Within r²SCAN, TiCoGe (#189) is found to have a quadrupole coupling size (Co) of 9.29 MHz and a highest NQR line (Co) of 1.95 MHz. Mn₂Fe₂Co₂GaAl (#115) was studied in r²SCAN, where its quadrupole coupling size (Al) equals 0.259 MHz and its highest NQR line (Al) equals 0.078 MHz.